| compound | symmetry | functional | density of states within about 0.2 eV of the Fermi level [states/eV per atom] |
|---|---|---|---|
| hexagonal HfZrN2 | #187 | r²SCAN | 0.236 |
| trigonal Nb3CP2 | #164 | revPBE | 0.522 |
| hexagonal NbWSe4 | #187 | PBE+D3(BJ) | 0.458 |
| hexagonal Pt6Ge2Si | #189 | LDA | 0.208 |